{"compound": "Li₂PtO₂ (lithium platinum oxide)", "space_group": "Immm", "system": "temperature: 300, mass of: Li, mass: 39.1", "method": "Boltzmann equation in r2SCAN, with Li's mass set to 39.1", "Tr(κph)/3 at T = 300 K from the phonon Boltzmann equation at the r2SCAN level, with one atomic species assigned a different mass [W/(m K)]": 8.56, "lattice thermal conductivity along the most conductive direction at 300 K (BTE, r2SCAN, atomic mass of one element changed) [W/(m K)]": 13.53, "lattice thermal conductivity along the least conductive direction at 300 K (BTE, r2SCAN, one element's atomic mass modified) [W/(m K)]": 5.55, "ratio of κph along the most conductive direction to that along the least conductive at 300 K with one element assigned a different mass (Boltzmann transport, r²SCAN meta-GGA)": 2.44, "isotopically pure average lattice thermal conductivity at 300 K (r2SCAN, BTE, one element's mass changed) [W/(m K)]": 8.80, "mean relative phonon linewidth at 300 K (BTE, r2SCAN, one element's mass changed) [%]": 2.37}
{"compound": "rock-salt strontium polonide", "system": "temperature: 300, mass of: Sr, mass: 20.0", "method": "Boltzmann equation in r2SCAN, with Sr's mass set to 20", "Tr(κph)/3 at T = 300 K from the phonon Boltzmann equation at the r2SCAN level, with one atomic species assigned a different mass [W/(m K)]": 8.24, "lattice thermal conductivity along the most conductive direction at 300 K (BTE, r2SCAN, atomic mass of one element changed) [W/(m K)]": 8.24, "lattice thermal conductivity along the least conductive direction at 300 K (BTE, r2SCAN, one element's atomic mass modified) [W/(m K)]": 8.24, "ratio of κph along the most conductive direction to that along the least conductive at 300 K with one element assigned a different mass (Boltzmann transport, r²SCAN meta-GGA)": 1.00, "isotopically pure average lattice thermal conductivity at 300 K (r2SCAN, BTE, one element's mass changed) [W/(m K)]": 8.25, "mean relative phonon linewidth at 300 K (BTE, r2SCAN, one element's mass changed) [%]": 3.54}
{"compound": "Cd4 S1 Se3", "space_group": "Pmn2₁", "system": "temperature: 300, mass of: S, mass: 79.0", "method": "Boltzmann equation in r2SCAN+rVV10, with S's mass set to 79", "Tr(κph)/3 at T = 300 K from the phonon Boltzmann equation at the r2SCAN level, with one atomic species assigned a different mass [W/(m K)]": 4.73, "lattice thermal conductivity along the most conductive direction at 300 K (BTE, r2SCAN, atomic mass of one element changed) [W/(m K)]": 4.98, "lattice thermal conductivity along the least conductive direction at 300 K (BTE, r2SCAN, one element's atomic mass modified) [W/(m K)]": 4.46, "ratio of κph along the most conductive direction to that along the least conductive at 300 K with one element assigned a different mass (Boltzmann transport, r²SCAN meta-GGA)": 1.12, "isotopically pure average lattice thermal conductivity at 300 K (r2SCAN, BTE, one element's mass changed) [W/(m K)]": 4.80, "mean relative phonon linewidth at 300 K (BTE, r2SCAN, one element's mass changed) [%]": 2.60}
{"compound": "kesterite AgCuZnSnSe₄", "system": "temperature: 300, mass of: Ag, mass: 63.5", "method": "Boltzmann equation in r2SCAN+rVV10, with Ag's mass set to 63.5", "Tr(κph)/3 at T = 300 K from the phonon Boltzmann equation at the r2SCAN level, with one atomic species assigned a different mass [W/(m K)]": 2.35, "lattice thermal conductivity along the most conductive direction at 300 K (BTE, r2SCAN, atomic mass of one element changed) [W/(m K)]": 2.37, "lattice thermal conductivity along the least conductive direction at 300 K (BTE, r2SCAN, one element's atomic mass modified) [W/(m K)]": 2.31, "ratio of κph along the most conductive direction to that along the least conductive at 300 K with one element assigned a different mass (Boltzmann transport, r²SCAN meta-GGA)": 1.02, "isotopically pure average lattice thermal conductivity at 300 K (r2SCAN, BTE, one element's mass changed) [W/(m K)]": 2.36, "mean relative phonon linewidth at 300 K (BTE, r2SCAN, one element's mass changed) [%]": 4.66}
{"compound": "AgTa3O8", "space_group": "P21/c", "system": "temperature: 300, mass of: Ag, mass: 23.0", "method": "Boltzmann equation in r2SCAN, with Ag's mass set to 23", "Tr(κph)/3 at T = 300 K from the phonon Boltzmann equation at the r2SCAN level, with one atomic species assigned a different mass [W/(m K)]": 2.74, "lattice thermal conductivity along the most conductive direction at 300 K (BTE, r2SCAN, atomic mass of one element changed) [W/(m K)]": 3.87, "lattice thermal conductivity along the least conductive direction at 300 K (BTE, r2SCAN, one element's atomic mass modified) [W/(m K)]": 1.88, "ratio of κph along the most conductive direction to that along the least conductive at 300 K with one element assigned a different mass (Boltzmann transport, r²SCAN meta-GGA)": 2.06, "isotopically pure average lattice thermal conductivity at 300 K (r2SCAN, BTE, one element's mass changed) [W/(m K)]": 2.74, "mean relative phonon linewidth at 300 K (BTE, r2SCAN, one element's mass changed) [%]": 2.49}
{"compound": "Zn₃BeO₄ (zinc beryllium oxide)", "space_group": "I4̄2m", "system": "temperature: 300, grain: 20, mass of: Be, mass: 65.4", "method": "Boltzmann equation in r2SCAN, with Be's mass set to 65.4", "Tr(κph)/3 at T = 300 K from the phonon Boltzmann equation at the r2SCAN level, with one atomic species assigned a different mass [W/(m K)]": 26.83, "lattice thermal conductivity along the most conductive direction at 300 K (BTE, r2SCAN, atomic mass of one element changed) [W/(m K)]": 27.80, "lattice thermal conductivity along the least conductive direction at 300 K (BTE, r2SCAN, one element's atomic mass modified) [W/(m K)]": 24.91, "ratio of κph along the most conductive direction to that along the least conductive at 300 K with one element assigned a different mass (Boltzmann transport, r²SCAN meta-GGA)": 1.12, "isotopically pure average lattice thermal conductivity at 300 K (r2SCAN, BTE, one element's mass changed) [W/(m K)]": 28.37, "mean relative phonon linewidth at 300 K (BTE, r2SCAN, one element's mass changed) [%]": 1.10}
{"compound": "orthorhombic MgGeN2", "space_group": "Pna21", "system": "temperature: 300, mass of: Ge, mass: 28.0", "method": "Boltzmann equation in r2SCAN, with Ge's mass set to 28", "Tr(κph)/3 at T = 300 K from the phonon Boltzmann equation at the r2SCAN level, with one atomic species assigned a different mass [W/(m K)]": 77.18, "lattice thermal conductivity along the most conductive direction at 300 K (BTE, r2SCAN, atomic mass of one element changed) [W/(m K)]": 78.39, "lattice thermal conductivity along the least conductive direction at 300 K (BTE, r2SCAN, one element's atomic mass modified) [W/(m K)]": 76.49, "ratio of κph along the most conductive direction to that along the least conductive at 300 K with one element assigned a different mass (Boltzmann transport, r²SCAN meta-GGA)": 1.02, "isotopically pure average lattice thermal conductivity at 300 K (r2SCAN, BTE, one element's mass changed) [W/(m K)]": 83.25, "mean relative phonon linewidth at 300 K (BTE, r2SCAN, one element's mass changed) [%]": 0.40}
{"compound": "Ag2BeSnS4", "space_group": "I-4", "system": "temperature: 300, grain: 20, mass of: Be, mass: 112.0", "method": "Boltzmann equation in r2SCAN, with Be's mass set to 112", "Tr(κph)/3 at T = 300 K from the phonon Boltzmann equation at the r2SCAN level, with one atomic species assigned a different mass [W/(m K)]": 1.21, "lattice thermal conductivity along the most conductive direction at 300 K (BTE, r2SCAN, atomic mass of one element changed) [W/(m K)]": 1.26, "lattice thermal conductivity along the least conductive direction at 300 K (BTE, r2SCAN, one element's atomic mass modified) [W/(m K)]": 1.12, "ratio of κph along the most conductive direction to that along the least conductive at 300 K with one element assigned a different mass (Boltzmann transport, r²SCAN meta-GGA)": 1.12, "isotopically pure average lattice thermal conductivity at 300 K (r2SCAN, BTE, one element's mass changed) [W/(m K)]": 1.22, "mean relative phonon linewidth at 300 K (BTE, r2SCAN, one element's mass changed) [%]": 2.92}
{"compound": "La2Zr2O7", "space_group": "Fd-3m", "system": "temperature: 300, mass of: La, mass: 55.0", "method": "Boltzmann equation in r2SCAN, with La's mass set to 55", "Tr(κph)/3 at T = 300 K from the phonon Boltzmann equation at the r2SCAN level, with one atomic species assigned a different mass [W/(m K)]": 3.40, "lattice thermal conductivity along the most conductive direction at 300 K (BTE, r2SCAN, atomic mass of one element changed) [W/(m K)]": 3.40, "lattice thermal conductivity along the least conductive direction at 300 K (BTE, r2SCAN, one element's atomic mass modified) [W/(m K)]": 3.40, "ratio of κph along the most conductive direction to that along the least conductive at 300 K with one element assigned a different mass (Boltzmann transport, r²SCAN meta-GGA)": 1.00, "isotopically pure average lattice thermal conductivity at 300 K (r2SCAN, BTE, one element's mass changed) [W/(m K)]": 3.41, "mean relative phonon linewidth at 300 K (BTE, r2SCAN, one element's mass changed) [%]": 4.81}
{"compound": "MgCdTe2", "space_group": "P-4m2", "system": "temperature: 300, mass of: Cd, mass: 24.3", "method": "Boltzmann equation in r2SCAN+rVV10, with Cd's mass set to 24.3", "Tr(κph)/3 at T = 300 K from the phonon Boltzmann equation at the r2SCAN level, with one atomic species assigned a different mass [W/(m K)]": 9.29, "lattice thermal conductivity along the most conductive direction at 300 K (BTE, r2SCAN, atomic mass of one element changed) [W/(m K)]": 9.30, "lattice thermal conductivity along the least conductive direction at 300 K (BTE, r2SCAN, one element's atomic mass modified) [W/(m K)]": 9.29, "ratio of κph along the most conductive direction to that along the least conductive at 300 K with one element assigned a different mass (Boltzmann transport, r²SCAN meta-GGA)": 1.00, "isotopically pure average lattice thermal conductivity at 300 K (r2SCAN, BTE, one element's mass changed) [W/(m K)]": 9.52, "mean relative phonon linewidth at 300 K (BTE, r2SCAN, one element's mass changed) [%]": 1.53}
{"compound": "CdGa₁₀O₁₆ (cadmium gallium oxide)", "space_group": "R3m", "system": "temperature: 300, grain: 20, mass of: Cd, mass: 24.3", "method": "Boltzmann equation in r2SCAN, with Cd's mass set to 24.3", "Tr(κph)/3 at T = 300 K from the phonon Boltzmann equation at the r2SCAN level, with one atomic species assigned a different mass [W/(m K)]": 7.92, "lattice thermal conductivity along the most conductive direction at 300 K (BTE, r2SCAN, atomic mass of one element changed) [W/(m K)]": 9.02, "lattice thermal conductivity along the least conductive direction at 300 K (BTE, r2SCAN, one element's atomic mass modified) [W/(m K)]": 7.37, "ratio of κph along the most conductive direction to that along the least conductive at 300 K with one element assigned a different mass (Boltzmann transport, r²SCAN meta-GGA)": 1.22, "isotopically pure average lattice thermal conductivity at 300 K (r2SCAN, BTE, one element's mass changed) [W/(m K)]": 7.96, "mean relative phonon linewidth at 300 K (BTE, r2SCAN, one element's mass changed) [%]": 2.10}
{"compound": "Zn2TeSe", "space_group": "R3m", "system": "temperature: 300, grain: 20, mass of: Zn, mass: 24.3", "method": "Boltzmann equation in r2SCAN+rVV10, with Zn's mass set to 24.3", "Tr(κph)/3 at T = 300 K from the phonon Boltzmann equation at the r2SCAN level, with one atomic species assigned a different mass [W/(m K)]": 18.52, "lattice thermal conductivity along the most conductive direction at 300 K (BTE, r2SCAN, atomic mass of one element changed) [W/(m K)]": 19.42, "lattice thermal conductivity along the least conductive direction at 300 K (BTE, r2SCAN, one element's atomic mass modified) [W/(m K)]": 16.71, "ratio of κph along the most conductive direction to that along the least conductive at 300 K with one element assigned a different mass (Boltzmann transport, r²SCAN meta-GGA)": 1.16, "isotopically pure average lattice thermal conductivity at 300 K (r2SCAN, BTE, one element's mass changed) [W/(m K)]": 19.71, "mean relative phonon linewidth at 300 K (BTE, r2SCAN, one element's mass changed) [%]": 0.84}